Simulation summary

Within r²SCAN on an unrelaxed geometry taken from a crystal, gaseous Ta(iPr-guan)(C5Me5)(NtBu) (from the crystal with space group P21/c, 4 formula units per primitive cell) is found to have an E(S = 3/2) − E(S = 1/2) of 376 kJ mol⁻¹.

a free-standing (110) film of 6 cation layers cut from rutile (P42/mnm) TiO2 (2×1 cell, bare, doped with 1 La for Ti and 1 interstitial H per 38 Å² cell, dopants in the second cation layer) was studied in PBEsol on r²SCAN+rVV10 geometries (remark: not checked against measurements), where its solution energy (taking up hexagonal La2O3 and H2O and giving off rutile TiO2) equals 0.730 eV per La and its vacuum-level step change ΔΔE_vac (doped minus undoped, dopant side minus opposite side) equals 0.51 eV.

Within r²SCAN, an In atom (neighbours O at 2.16, 2.20, 2.20, 2.20 and 2.21 Å; H at 1.90 Å; nearest metal In at 3.10 Å; 1.9 Å from the defect) at an O vacancy holding one H (charge +1; as H on metal; the missing O was bonded to 4 In; nearest metals In at 2.0 Å, In at 2.1 Å, In at 2.2 Å, In at 2.9 Å and In at 3.5 Å) in amorphous-phase In<sub>2</sub>O<sub>3</sub> (remark: not checked against measurements; a learned potential made the glass; without the cell's charged background, about 0.2 eV higher per unit of positive charge; with the core hole its sign may differ) is found to have an In 1s XPS binding energy shift (initial-state approximation) referenced to the mean of all In sites in the defect-free film of 0.32 eV and a change in the atom's initial-state In 1s binding energy on introducing the defect of 0.04 eV.

Within rev-vdW-DF2, atomic O on the N-terminated ε-TaN(10-11) surface (adsorbate density 9.5 O nm⁻² (8/cell), lowest-energy position of the weakest-bound atom, remaining adsorbates on the surface) (remark: the layer reconstructs the surface, and other reconstructions may be lower; metastable, as a structure with a displaced host atom lies lower) is found to have a largest atomic displacement in the host lattice caused by all the cell's oxygen atoms together of 1.80 Å and a host deformation energy E<sub>def</sub> (per cell, all O atoms combined) of 14.18 eV.

A Zn atom (bonded to 4 O; 3.78 Å from the defect) (the higher in coupling of 2 such) at an O vacancy (charge +2; the missing O was bonded to 1 Ga and 2 Zn; nearest metals Zn at 2.0 Å, Zn at 2.7 Å, Ga at 2.7 Å, Zn at 2.8 Å and Zn at 3.0 Å) in amorphous oxide of Ga and Zn in the atomic ratio 1:5 was studied in LAK on r²SCAN geometries (remark: such values missed their lab check; a learned potential made the glass; includes a lasting rearrangement of the glass), where its QCC C_Q for Zn-67 equals 16.5 MHz.

one hydrogen atom introduced into the amorphous Ti<sub>42</sub>C<sub>17</sub>N<sub>41</sub> structure (in one cell, at the highest saddle of the easiest endless path, with nearby atoms C 1.43, C 1.52, Ti 1.87, Ti 1.95 Å away) was studied in r²SCAN (remark: a learned potential made the glass), where its QTAIM charge on H equals 0.01 e, its partial atomic volume Ω_H (rough estimate) equals 5.1 Å^3 and its max. host atom displacement (Ti moves most) equals 0.45 Å.

Within r²SCAN+rVV10, the band of the symmetric C-H stretch of CH3 bonded to C (mixed with the antisymmetric C-H stretch of CH3 bonded to N; one mode per cell) at the reacting site after the step O-H* + (O)2Hf(NEtMe)2* → (O)3Hf(NEtMe)* + HNEtMe (earlier: Hf(NEtMe)4 binds at O-H and loses NEtMe as HNEtMe, then the grafted group loses NEtMe as HNEtMe to another O-H) on amorphous SiO2 with 4.1 OH per nm² (1.5 nm² cell) (remark: not checked against measurements; one small patch, and a learned potential made the glass; the product may have lower forms) is found to have a surface-normal component of the infrared intensity per cell of 4.0 km/mol.

Within HSE06 (relaxed in HSE06), substitutional F at the O site in a-InGaZnO with In:Ga:Zn = 3:1:1 (in place of an O atom that had two Ga neighbors at 1.85 and 1.95 Å and one In neighbor at 2.16 Å) (remark: a learned potential made the glass; not checked against measurements; one site in one model) is found to have a Fermi level, counted upwards from the conduction band minimum, at which the ion takes two electrons and parts into a neutral O vacancy and a distant ion (charge +1) of 1.26 eV.

Within RPBE//rev-vdW-DF2, CH<sub>2</sub>C(CH<sub>2</sub>)NH<sub>2</sub> adsorbed on Al/Cu-terminated η2-CuAl(001) (axes b < c < a) (remark: the same calculation in rev-vdW-DF2 missed its lab check) is found to have an energy of formation from CH<sub>4</sub>(g), NH<sub>3</sub>(g) and H<sub>2</sub>(g) of 2.98 eV.

A Si atom (in H2ISi; bonded to 2 H and I, and to O of the surface) of reacted SiH2I2 (split into H2ISi (on Cu and O) and I (on Cu)) on bare Cu<sub>2</sub>O(111) surface (areal coverage of 0.81 per square nanometer) was studied in r²SCAN on r²SCAN+rVV10 geometries (remark: another termination may be more stable; the surface is metastable, as it has a lower form; includes a rearrangement of the slab; other products may be lower; less sure, as electrons probably drifted into a level that the hole pulls down), where its Q<sub>Bader</sub> of Si (final state, incl. core-hole charge) equals 1.76 e and its gain in QTAIM electron population of the adsorbate due to the core hole (exaggerates the charge transfer) equals 0.46.

Within PBEsol on HSE06 geometries, the vacancy-P pair (Va<sub>Si</sub>–P<sub>Si</sub>) in β-silicon carbide (3C polytype, charge -1, spin 1, about Cs symmetry, nucleus: Si with 4 C at 1.83 to 1.91 Å, 3.66 Å from the atom with the most spin, mean of 2 alike) (remark: the isotropic part lacks core polarization) is found to have an isotropic hyperfine constant a(²⁹Si) of 8.00 MHz and an anisotropic part b of the silicon-29 hyperfine interaction (where A∥ = a + 2b) of -0.42 MHz.

Within binary-encounter-Bethe (BEB) theory on Hartree-Fock orbitals with an ωB97M-V threshold, gaseous RuF5 (name: ruthenium pentafluoride) (remark: not checked against measurements; its ionization threshold is unsure) is found to have a total electron-impact ionization cross section at 15 eV of 0.0315 Å² and a total electron-impact ionization cross section at 20 eV of 0.391 Å².

The vacancy-Mg pair (Va<sub>O</sub>–Mg<sub>Zn</sub>) in wurtzite zinc(II) oxide (P6<sub>3</sub>mc) (net magnetization 1 μB (q = +1), 0 μB (q = 0)) was studied in DD-r²SCAN (remark: one charge is never the lowest (negative U); the pair isn't bound at some charges; such values missed their lab check), where its vertical emission energy for recombination of a conduction band electron with the defect in charge state +1 equals 0.12 eV, its optical ionization energy (vertical) for electron detrapping from charge 0 equals 2.49 eV, its E<sub>em</sub> for hole capture at q = 0 (vertical, if radiative) equals 0.86 eV and its optical ionization energy (vertical) for hole detrapping from charge +1 equals 3.23 eV.

The Zn-Ge pair (Zn<sub>Al</sub>–Ge<sub>Al</sub>) in wurtzite aluminum nitride (charge 0, atom: Zn with 4 N at 2.00 to 2.06 Å, part of the defect) was studied in PBEsol ΔSCF on r²SCAN geometries (remark: such values missed their lab check, which had only other elements), where its Zn 2p XPS chemical shift vs. Zn on the Al site (q = -1) equals 0.55 eV.

Within binary-encounter-Bethe (BEB) theory on G0W0 levels//ωB97X-D3(BJ), gaseous AlF3(thf) (name: trifluoro(tetrahydrofuran)aluminium) (remark: not checked against measurements) is found to have a total electron-impact ionization cross section at 15 eV of 0.494 Å², a total electron-impact ionization cross section at 20 eV of 3.50 Å², a total electron-impact ionization cross section at 30 eV of 9.02 Å², a total electron-impact ionization cross section at 50 eV of 14.5 Å², a total electron-impact ionization cross section at 70 eV of 16.4 Å² and a total electron-impact ionization cross section at 100 eV of 16.8 Å².

Within PBEsol on r²SCAN geometries, one impact of a neutral 25 eV Ar atom on initially bare TiN(100), after 5.6 exchanges per nm² of N for O (incident along the normal, aimed at a point 0.1 Å from the highest Ti atom, on a line that passes 0.10 Å from Ti 0.2 Å below the top and 1.94 Å from N at the top, slab at 0 K, at the moment of the greatest force on the projectile) (remark: not checked against measurements; one trajectory, not a mean) is found to have a P.E. w.r.t. the resting slab and a non-interacting projectile of 14.67 eV.

Within B3LYP-D4/C-PCM with no outer waters, aqueous [Fe(C6H19N4)(OH)(H2O)2]³⁺ (distorted octahedral, sextet, ligand bound by 3 amine N, protonated at amine N; ligand, in any protonation state: triethylenetetramine) is found to have a bond length r(O-H) at the H bearing the most positive charge of 0.972 Å, a ZPVE of 901.1 kJ mol⁻¹ and a number of atoms coordinated to Fe of 6.

the AlH(CH<sub>3</sub>)<sub>2</sub>* → AlH(CH<sub>3</sub>)* + CH<sub>3</sub>* step on a mixed Al/Ir-terminated IrAl(110) slab carrying 2.9 co-adsorbed PF<sub>3</sub> per nm² (cell cross-section 1.02 nm^2) was studied in harmonic transition-state theory on rev-vdW-DF2 (remark: this method missed its lab check on clean surfaces' barriers; a bond is so stretched that an adsorbate may be little more than its pieces; the layer rearranges into a higher form than its reference, and a lower one may exist), where its log10 of the rate constant of the forward reaction in s⁻¹ at 200 °C equals 8.5, its log10 of the rate constant of the forward reaction in s⁻¹ at 300 °C equals 9.3, its log10 of the rate constant of the forward reaction in s⁻¹ at 400 °C equals 9.8 and its log10 of the reverse rate coefficient in s⁻¹ per surface site at 300 °C, for unit coverages of the reacting species equals 5.1.

Within HSE, interstitial H next to interstitial H in α-quartz GeO2 (P3121) (charge +1, spin 1/2, about C1 symmetry, nucleus: H with 1 O at 0.98 Å, part of the defect, 2.81 Å from the atom with the most spin) (remark: this charge is never the stable one) is found to have an isotropic hyperfine constant a of the ¹H nucleus of 25.6 MHz, a ¹H anisotropic hyperfine constant b (A∥ = a + 2b) of 6.12 MHz, a Voronoi spin population of the atom of 0.019 electrons, a local s-channel spin population (PAW-sphere projection) of 0.006 electrons and a spin-up minus spin-down p occupation in the atom's PAW sphere of 0.001 electrons.

Within r²SCAN, a Ga atom (bonded to 5 O; to 4 O without the defect; 3.88 Å from the defect) at interstitial H (charge -1; as a hydroxyl; nearest metals Ga at 2.5 Å, Zn at 2.5 Å, Zn at 2.5 Å, Zn at 2.6 Å and Ga at 2.7 Å) in amorphous oxide of Ga and Zn in the atomic ratio 2:1 (remark: such values missed their lab check; a learned potential made the glass; metals trap two of the electrons; includes a lasting rearrangement of the glass) is found to have a C_Q(⁷¹Ga) of 19.9 MHz and a η (EFG) of 0.69.

Within harmonic transition-state theory on RPBE//rev-vdW-DF2, the reaction Mo(NH3)(PF3)* → Mo(NH2)(PF3)* + H* on Mo/N-terminated β-Mo2N(001) is found to have a log10 of the reverse rate coefficient in s⁻¹ per surface site at 300 °C, for unit coverages of the reacting species of -1.5.

The band of the C-H stretch of CH3 bonded to C (the lower in wavenumber of 2 such; one mode per cell) at the reacting site before the step Et* + H* → C2H6 (earlier: C2H6 dissociates at a bond to H) on adsorbate-free Mo(110) (supercell cross-section 1.1 nm²) was studied in GGA-PBEsol, where its avg. bond length (stretching bonds) equals 1.182 Å.

Within r²SCAN+rVV10, (001)-oriented polar orthorhombic Hf<sub>0.5</sub>Zr<sub>0.5</sub>O<sub>2</sub> (space group Pca2_1) between short-circuited (110)-oriented gold electrodes (film 8 cation planes thick, ordered alloying, fcc Au at the film's in-plane lattice constant, sharp monodomain, cubic fluorite reference for P, at the film–Au interface P points away from) (remark: not checked against measurements; the electrode is strained by up to 6.0%; an electrode reconstructed; the film reconstructed here) is found to have an areal density of Hf(film)–Au(electrode) contacts of 2.5 per nm², a minimum distance between Hf in the film and Au in the electrode of 3.37 Å and an average Hf(film)–Au(electrode) contact distance of 3.50 Å.

Within PBE0-D3(BJ)/SMD//B3LYP-D4, the aqueous HfF<sub>3</sub>-OHf(OH)<sub>3</sub> + HF + H<sub>3</sub>O⁺ reaction (Hf–O cleavage, HfO<sub>2</sub> cluster model) (1 M pre-complexed etchant, +3 explicit H2O, new metal-ligand bond forms first) (remark: this method missed its lab check; the change with temperature is unreliable; the metal has fewer neighbors than in many solids, so may react far more easily than its film; the metal may hold too few waters; ωB97M-V's barriers on metals are below measured ones; forms with a further bridge, which can be much lower, were left out) is found to have a log10(k<sub>Eyring</sub>/s⁻¹) per bond at 80 °C with 1 mol/L pre-associated etchant of 5.7.

the transition state of the gas-phase oxidative addition Ir(hfac)(CO) + CH3CH2I → Ir(C2H5)(hfac)I(CO) (singlet path; hfac: hexafluoroacetylacetonate) was studied in ωB97X-D3(BJ), where its d(C–I) of the breaking bond equals 2.42 Å, its Mayer bond order of the breaking C–I bond equals 0.70, its Ir-C distance (forming bond) equals 2.59 Å, its Mayer bond order of the forming Ir-C bond equals 0.32, its Ir-I distance (forming bond) equals 2.57 Å and its Mayer bond order of the forming Ir-I bond equals 0.73.

Within LDA on r²SCAN+rVV10 geometries, a free-standing (111) film of 6 cation layers cut from polar orthorhombic (Pca21) ZrO2 (polar axis c, with 1 × (OH⁻ added on the positive face and H⁺ added on the negative face), doped with 1 Si for Zr per 46 Å² cell, dopants in the middle layers) (remark: not checked against measurements; sensitive to the arrangement of H; its sign can depend on which middle layer the dopants took) is found to have a doping-induced change in the vacuum level difference (positive polar surface minus negative polar surface) of 0.31 eV.

the reaction Ir(EtCp)(chd)* → Ir(cyclo[CH2CHCHCHCHCH])(EtCp)* + H* on Ir(111) precovered with 5.0 O per nm² (1.61 nm² cell, chd: 1,3-cyclohexadiene) was studied in harmonic transition-state theory on r²SCAN+rVV10//rev-vdW-DF2 (remark: the same calculation in rev-vdW-DF2 missed its lab check on clean surfaces' barriers; any barrier to entering the layer is left out; may be too fast, as any rise to the separated fragments isn't counted), where its common logarithm of the reaction probability per surface collision from the gas phase at 300 °C, layer blocking not included equals 0.0.

Within r²SCAN+rVV10//rev-vdW-DF2, the loss of one N atom from adsorbed HCN to the Si/Ti-terminated Ti<sub>5</sub>Si<sub>3</sub>(0001) surface, leaving CH* and N* (remark: the same calculation in rev-vdW-DF2 missed its lab check; run without spin, with rev-vdW-DF2's change with spin added; the program warned about an electronic state) is found to have a forward barrier E<sub>a</sub>,fwd, referenced to the adsorbed reactant of 1.64 eV and an E<sub>a</sub>,app (from the gas-phase reactant) of -2.79 eV.

gaseous RuCl(NH2) (name: amidochlororuthenium) was studied in binary-encounter-Bethe (BEB) theory on Hartree-Fock orbitals with an ωB97M-V threshold (remark: not checked against measurements; its ionization threshold is unsure), where its total electron-impact ionization cross section at 10 eV equals 0.0792 Å², its total electron-impact ionization cross section at 12 eV equals 0.443 Å² and its total electron-impact ionization cross section at 15 eV equals 1.84 Å².

Within rev-vdW-DF2, SiClCH3 on the Ni/Si-terminated NiSi(010) surface (b < a < c setting) (remark: this method missed its lab check) is found to have a formation energy relative to CH<sub>4</sub>(g), SiH<sub>4</sub>(g), HCl(g) and H<sub>2</sub>(g) of -1.82 eV.

A Cr atom occupying a B lattice site in cubic boron arsenide (F-43m) (net magnetization 2 μB (q = +1), 3 μB (q = 0)) was studied in r²SCAN (remark: may be a broken-symmetry spin state; this method missed its lab check), where its transition level ε(+/0) measured from the VBM equals 0.30 eV and its transition level ε(+/0) measured down from the CBM equals 1.08 eV.

A Zn atom (bonded to 4 O; 3.26 Å from the defect) at an O vacancy (charge 0; the missing O was bonded to 2 In and 2 Zn; nearest metals Zn at 2.1 Å, Zn at 2.2 Å, In at 2.3 Å, In at 2.6 Å and Zn at 3.3 Å) in amorphous oxide of In and Zn in the atomic ratio 1:2 was studied in LAK on r²SCAN geometries (remark: such values missed their lab check; a learned potential made the glass), where its QCC C_Q for Zn-67 equals 29.3 MHz.